First-principles data

formula, case, method, remark, result
HF2⁻ attack in aqueous solution that breaks the Si–Si bond of SiH2-Si on a (100)-type edge of a ten-atom silicon cage passivated with hydrogen, "extra explicit waters: 3, etchant: 1 M, mechanism: associative", r²SCAN-D4/SMD//B3LYP-D4, "this method missed its lab check; rough, as its top isn't a saddle; B3LYP-D4 and ωB97M-V disagree, so the saddle may be misplaced", "Gibbs energy barrier at 25 °C (largest rise from the reactants or any minimum reached first) 97.9 kJ/mol; log10 of the Eyring rate per bond in s⁻¹ (25 °C, 1 mol/L of etchant) -4.4"
splitting of Si(CH3)2(OH)–OSiH3 (a cluster mimicking low-k organosilica) at the Si–O bond by H3PO4 under aqueous conditions, "explicit solvation by 3 further H2O, 1 mol dm⁻³ etchant, associative mechanism as an alternative to the lowest route found", ωB97M-V/SMD//B3LYP-D4, this method missed its lab check, Gibbs energy barrier at 25 °C (largest rise from the reactants or any minimum reached first) 108.1 kJ/mol
germanium–chlorine bond scission in Ge(OH)3-Cl on reaction with OH⁻ under aqueous conditions, "extra explicit waters: 3, etchant: 1 M, mechanism: associative", LC-ωPBE-D3(BJ)/SMD//B3LYP-D4, this method missed its lab check, "Gibbs energy barrier at 25 °C (largest rise from the reactants or any minimum reached first) 37.3 kJ/mol; log10 of the Eyring rate per bond in s⁻¹ (25 °C, 1 mol/L of etchant) 6.3"
aqueous cleavage of the Ge-Ge bond of Ge(OGeH3)3-GeH3 (a cluster model of germanium under its native oxide) by water, "microsolvated by 3 additional waters, in pure water, associative channel", PBE0-D3(BJ)/SMD//B3LYP-D4, this method missed its lab check; ωB97M-V's barriers for Ge and SiGe are far above those from measured etch rates, "Gibbs energy barrier at 25 °C (largest rise from the reactants or any minimum reached first) 150.2 kJ/mol; log10 of the Eyring rate per bond in s⁻¹ (25 °C, in pure water) -13.5"
"aqueous reaction Si(NH2)2F-NH2 + HF2⁻ (Si–N scission, SiN_x cluster model)", "extra explicit waters: 3, etchant: 1 M, mechanism: associative", LC-ωPBE-D3(BJ)/SMD//B3LYP-D4, this method missed its lab check; ωB97M-V's Si-N barriers are far below those from measured etch rates, "Gibbs energy barrier at 25 °C (largest rise from the reactants or any minimum reached first) 41.6 kJ/mol; log10 of the Eyring rate per bond in s⁻¹ (25 °C, 1 mol/L of etchant) 5.5"
"breaking of the Si-O bond in a cluster model of SiO2, Si(OH)2F-OSi(OH)3, on reaction with OH⁻ in the aqueous phase", "extra explicit waters: 6, etchant: 1 M, mechanism: associative", LC-ωPBE-D3(BJ)/SMD//B3LYP-D4, this method missed its lab check, "Gibbs energy barrier at 25 °C (largest rise from the reactants or any minimum reached first) 45.5 kJ/mol; log10 of the Eyring rate per bond in s⁻¹ (25 °C, 1 mol/L of etchant) 4.8"
F⁻ attack on a GeCl2(OH)-OGeH3 cluster representing GeO2 with Ge–O bond rupture in aqueous medium, "extra explicit waters: 3, etchant: 1 M, mechanism: associative", LC-ωPBE-D3(BJ)/SMD//B3LYP-D4, this method missed its lab check, "Gibbs energy barrier at 25 °C (largest rise from the reactants or any minimum reached first) 43.9 kJ/mol; log10 of the Eyring rate per bond in s⁻¹ (25 °C, 1 mol/L of etchant) 5.1"
the aqueous cleavage of the Ge-Ge bond of GeH(GeH3)(SiH3)-GeH3 (a cluster model of SiGe) by water, "3 further explicit waters, in pure water, an alternative to the lowest path found, direct path with no adduct", ωB97M-V/C-PCM//B3LYP-D4, "this method missed its lab check; rough, as a constrained structure stands in for a saddle; ωB97M-V's barriers for Ge and SiGe are far above those from measured etch rates", Gibbs energy barrier at 25 °C (largest rise from the reactants or any minimum reached first) 191.4 kJ/mol
cleavage of the Si–C bond in Si(OH)3-CH2SiH3 (model cluster for SiC or SiCO) by aqueous F⁻, "extra explicit waters: 3, etchant: 1 M, mechanism: associative", LC-ωPBE-D3(BJ)/SMD//B3LYP-D4, this method missed its lab check, "Gibbs energy barrier at 25 °C (largest rise from the reactants or any minimum reached first) 155.9 kJ/mol; log10 of the Eyring rate per bond in s⁻¹ (25 °C, 1 mol/L of etchant) -14.5"
"aqueous GeH(SiH3)(OH)-SiH3 + HF reaction (Ge–Si cleavage, SiGe cluster model)", "3 additional explicit waters, etchant concentration 1 mol/L, direct mechanism with no adduct formation, alternative to the lowest-energy path located", r²SCAN-D4/SMD//B3LYP-D4, this method missed its lab check; ωB97M-V's barriers for Ge and SiGe are far above those from measured etch rates, Gibbs energy barrier at 25 °C (largest rise from the reactants or any minimum reached first) 157.5 kJ/mol
aqueous cleavage of the B-N bond of B(NH2)(OH)-NHB(NH2)2 (a cluster model of boron nitride) by F⁻, "extra explicit waters: 3, etchant: 1 M, mechanism: associative", ωB97M-V/C-PCM//B3LYP-D4, this method missed its lab check, "Gibbs energy barrier at 25 °C (largest rise from the reactants or any minimum reached first) 91.4 kJ/mol; log10 of the Eyring rate per bond in s⁻¹ (25 °C, 1 mol/L of etchant) -3.2"
the aqueous oxidation of the Si-Si bond of Si(BH3⁻)(SiH3)(OH)-SiH3 (a cluster model of silicon with boron) by peracetic acid, "3 further explicit waters, etchant at 1 mol/L, one-step oxidation", r²SCAN-D4/SMD//B3LYP-D4, this method missed its lab check, "Gibbs energy barrier at 25 °C (largest rise from the reactants or any minimum reached first) 57.2 kJ/mol; log10 of the Eyring rate per bond in s⁻¹ (25 °C, 1 mol/L of etchant) 2.8"
the aqueous cleavage of the In-O bond of In(OH)2(H2O)-OIn(OH)2(H2O) (a cluster model of In2O3) by H2SO4, "3 further explicit waters, etchant at 1 mol/L, its parts already together, a path on which the metal first binds the new group", ωB97M-V/C-PCM//B3LYP-D4, "this method missed its lab check; the metal has fewer neighbors than in many solids, so may react far more easily than its film; the metal may hold too few waters; ωB97M-V's barriers on metals are below measured ones; forms with a further bridge, which can be much lower, were left out", "Gibbs energy barrier at 25 °C (largest rise from the reactants or any minimum reached first) 75.0 kJ/mol; log10 of the Eyring rate per bond in s⁻¹ (25 °C, 1 mol/L of preassociated etchant) -0.3"
OH⁻ attack in aqueous solution that breaks the Si–Si bond of Si(OH)F-Si on a (100)-type edge of a ten-atom silicon cage passivated with hydrogen, "extra explicit waters: 3, etchant: 1 M, mechanism: associative", ωB97M-V/C-PCM//B3LYP-D4, this method missed its lab check, "Gibbs energy barrier at 25 °C (largest rise from the reactants or any minimum reached first) 53.0 kJ/mol; log10 of the Eyring rate per bond in s⁻¹ (25 °C, 1 mol/L of etchant) 3.5"
"Si(OH)3–N(CH3)2 + H3O⁺(aq) (Si–N acid hydrolysis, SiCN cluster model)", "extra explicit waters: 3, etchant: 1 M, mechanism: associative", LC-ωPBE-D3(BJ)/SMD//B3LYP-D4, this method missed its lab check; ωB97M-V's Si-N barriers are far below those from measured etch rates, "Gibbs energy barrier at 25 °C (largest rise from the reactants or any minimum reached first) 30.1 kJ/mol; log10 of the Eyring rate per bond in s⁻¹ (25 °C, 1 mol/L of etchant) 7.5"
water-induced Ti–O bond scission in aqueous TiF3-OTi(OH)3 (a molecular model of TiO2), "hydrolysis in pure water, 3 additional explicit water molecules", r²SCAN-D4/SMD//B3LYP-D4, "this method missed its lab check; the metal has fewer neighbors than in many solids, so may react far more easily than its film; the metal may hold too few waters; ωB97M-V's barriers on metals are below measured ones; forms with a further bridge, which can be much lower, were left out", "Gibbs energy barrier at 25 °C (largest rise from the reactants or any minimum reached first) 54.9 kJ/mol; log10 of the Eyring rate per bond in s⁻¹ (25 °C, in pure water) 3.2"
wet-etch step in which aqueous HF2⁻ cleaves the SiC or SiCO model cluster Si(OH)3-CH2CH2SiH3 at the Si-C bond, "3 further explicit waters, etchant at 1 mol/L, an alternative to the lowest path found, dissociative path", ωB97M-V/SMD//B3LYP-D4, this method missed its lab check; the vibrations don't confirm a saddle, Gibbs energy barrier at 25 °C (largest rise from the reactants or any minimum reached first) 185.1 kJ/mol
water-induced Ge–Si bond scission in aqueous GeH(SiH3)(OH)-SiH3 (a molecular model of SiGe), "extra explicit H2O: 3, medium: pure water, mechanism: direct with no adduct, not the lowest path found", LC-ωPBE-D3(BJ)/SMD//B3LYP-D4, "this method missed its lab check; rough, as a constrained structure stands in for a saddle; ωB97M-V's barriers for Ge and SiGe are far above those from measured etch rates", Gibbs energy barrier at 25 °C (largest rise from the reactants or any minimum reached first) 178.5 kJ/mol
aqueous cleavage of the Ge-H bond of GeH(GeH3)2-H (a cluster model of germanium) by water (helped by H3PO4), "3 extra explicit H2O, [etchant] = 1 M, direct route, no adduct", PBE0-D3(BJ)/SMD//B3LYP-D4, this method missed its lab check; ωB97M-V's barriers for Ge and SiGe are far above those from measured etch rates, "Gibbs energy barrier at 25 °C (largest rise from the reactants or any minimum reached first) 151.3 kJ/mol; log10 of the Eyring rate per bond in s⁻¹ (25 °C, 1 mol/L of etchant) -13.7"
"aqueous cleavage of the Ga-O bond of Ga(OH)2(H2O)-OSn(OH)3 (a cluster model of an oxide of In, Ga, Zn or Sn, such as IGZO or ITO) by acid hydrolysis with H3O⁺", "hydrolysis reaction, 3 additional explicit waters, etchant concentration 1 mol/L", ωB97M-V/C-PCM//B3LYP-D4, "this method missed its lab check; the metal has fewer neighbors than in many solids, so may react far more easily than its film; the metal may hold too few waters; ωB97M-V's barriers on metals are below measured ones; forms with a further bridge, which can be much lower, were left out", "Gibbs energy barrier at 25 °C (largest rise from the reactants or any minimum reached first) 64.2 kJ/mol; log10 of the Eyring rate per bond in s⁻¹ (25 °C, 1 mol/L of etchant) 1.5"
"aqueous cleavage of the Si-O bond of Si(OH)-O at a corner of the cube Si8O12, whose other corners bear H (a cluster model of SiO2) by water", "microsolvated by 3 additional waters, in pure water, associative channel", ωB97M-V/C-PCM//B3LYP-D4, this method missed its lab check, "Gibbs energy barrier at 25 °C (largest rise from the reactants or any minimum reached first) 103.4 kJ/mol; log10 of the Eyring rate per bond in s⁻¹ (25 °C, in pure water) -5.3"
"Si–Si scission by F⁻(aq) at SiH2-Si in a Si(100) cluster model (edge site, H-terminated Si10 cage)", "3 additional explicit waters, etchant concentration 1 mol/L, direct mechanism with no adduct formation, alternative to the lowest-energy path located", LC-ωPBE-D3(BJ)/SMD//B3LYP-D4, "this method missed its lab check; rough, as a constrained structure stands in for a saddle", Gibbs energy barrier at 25 °C (largest rise from the reactants or any minimum reached first) 117.7 kJ/mol
aqueous cleavage of the Hf-O bond of Hf(OH)3-OY(OH)2(H2O) (a cluster model of doped or mixed HfO2) by water, "hydrolysis in pure water, 3 additional explicit water molecules", ωB97M-V/SMD//B3LYP-D4, "this method missed its lab check; the metal has fewer neighbors than in many solids, so may react far more easily than its film; the metal may hold too few waters; ωB97M-V's barriers on metals are below measured ones; forms with a further bridge, which can be much lower, were left out", "Gibbs energy barrier at 25 °C (largest rise from the reactants or any minimum reached first) 61.6 kJ/mol; log10 of the Eyring rate per bond in s⁻¹ (25 °C, in pure water) 2.0"
the aqueous cleavage of the In-O bond of In(OH)F(H2O)-OIn(OH)2(H2O) (a cluster model of In2O3) by OH⁻, "3 further explicit waters, etchant at 1 mol/L, hydrolysis", ωB97M-V/C-PCM//B3LYP-D4, "this method missed its lab check; the metal has fewer neighbors than in many solids, so may react far more easily than its film; the metal may hold too few waters; ωB97M-V's barriers on metals are below measured ones; forms with a further bridge, which can be much lower, were left out", "Gibbs energy barrier at 25 °C (largest rise from the reactants or any minimum reached first) 37.6 kJ/mol; log10 of the Eyring rate per bond in s⁻¹ (25 °C, 1 mol/L of etchant) 6.2"
"breaking of the Sc-O bond in a cluster model of Sc2O3, Sc(OH)2(H2O)-OSc(OH)2(H2O), on reaction with HF2⁻ in the aqueous phase", "microsolvated by 3 extra waters, 1 mol/L etchant, metal binds the entering ligand first", LC-ωPBE-D3(BJ)/SMD//B3LYP-D4, "this method missed its lab check; the metal has fewer neighbors than in many solids, so may react far more easily than its film; the metal may hold too few waters; ωB97M-V's barriers on metals are below measured ones; forms with a further bridge, which can be much lower, were left out", "Gibbs energy barrier at 25 °C (largest rise from the reactants or any minimum reached first) 51.4 kJ/mol; log10 of the Eyring rate per bond in s⁻¹ (25 °C, 1 mol/L of etchant) 3.8"
H3PO4-assisted hydrolysis of the Si–O bond in the SiO2 cluster model Si(OSiH3)(OH)2-OSiH3 in aqueous solution, "explicit solvation by 3 further H2O, 1 mol dm⁻³ etchant, associative mechanism as an alternative to the lowest route found", PBE0-D3(BJ)/SMD//B3LYP-D4, this method missed its lab check, Gibbs energy barrier at 25 °C (largest rise from the reactants or any minimum reached first) 84.1 kJ/mol
water-induced Si–F scission in Si(OH)3-F under aqueous conditions, "microsolvated by 3 additional waters, in pure water, associative channel", DLPNO-CCSD(T)/CBS//B3LYP-D4 plus ωB97M-V/SMD solvation, this method missed its lab check, "Gibbs energy barrier at 25 °C (largest rise from the reactants or any minimum reached first) 88.1 kJ/mol; log10 of the Eyring rate per bond in s⁻¹ (25 °C, in pure water) -2.6"
neutral hydrolysis of the Zr–N bond of Zr(OH)3-NH2 (a model cluster for the oxidized zirconium nitride surface) in water, "hydrolysis in pure water, 3 additional explicit water molecules", LC-ωPBE-D3(BJ)/SMD//B3LYP-D4, "this method missed its lab check; the metal has fewer neighbors than in many solids, so may react far more easily than its film; the metal may hold too few waters; ωB97M-V's barriers on metals are below measured ones", "Gibbs energy barrier at 25 °C (largest rise from the reactants or any minimum reached first) 48.6 kJ/mol; log10 of the Eyring rate per bond in s⁻¹ (25 °C, in pure water) 4.3"
neutral Si–N hydrolysis of Si(NHSiH3)2(OH)-NHSiH3 (Si3N4 cluster model) in water, "direct pathway with no adduct intermediate, in pure water, 3 extra water molecules treated explicitly", ωB97M-V/SMD//B3LYP-D4, this method missed its lab check; ωB97M-V's Si-N barriers are far below those from measured etch rates, "Gibbs energy barrier at 25 °C (largest rise from the reactants or any minimum reached first) 100.0 kJ/mol; log10 of the Eyring rate per bond in s⁻¹ (25 °C, in pure water) -4.7"
aqueous cleavage of the Si-N bond of SiF3-N(SiH3)2 (a cluster model of silicon nitride) by HO2⁻ (keeping its O-O bond), "extra explicit waters: 3, etchant: 1 M, mechanism: associative", PBE0-D3(BJ)/SMD//B3LYP-D4, this method missed its lab check; ωB97M-V's Si-N barriers are far below those from measured etch rates, "Gibbs energy barrier at 25 °C (largest rise from the reactants or any minimum reached first, even off the path) 73.7 kJ/mol; log10 of the Eyring rate per bond in s⁻¹ (25 °C, 1 mol/L of etchant) -0.1"
the aqueous cleavage of the Si-As bond of SiH2(OH)-AsH2 (a cluster model of arsenic-doped silicon) by OH⁻, "3 further explicit waters, etchant at 1 mol/L, associative path", ωB97M-V/C-PCM//B3LYP-D4, this method missed its lab check, "Gibbs energy barrier at 25 °C (largest rise from the reactants or any minimum reached first) 51.9 kJ/mol; log10 of the Eyring rate per bond in s⁻¹ (25 °C, 1 mol/L of etchant) 3.7"
the aqueous cleavage of the V-O bond of VO(OH)2-OVO(OH)2 (a cluster model of V2O5) by water, "3 further explicit waters, in pure water, hydrolysis", r²SCAN-D4/SMD//B3LYP-D4, "this method missed its lab check; the metal has fewer neighbors than in many solids, so may react far more easily than its film; the metal may hold too few waters; ωB97M-V's barriers on metals are below measured ones; forms with a further bridge, which can be much lower, were left out", "Gibbs energy barrier at 25 °C (largest rise from the reactants or any minimum reached first) 60.2 kJ/mol; log10 of the Eyring rate per bond in s⁻¹ (25 °C, in pure water) 2.2"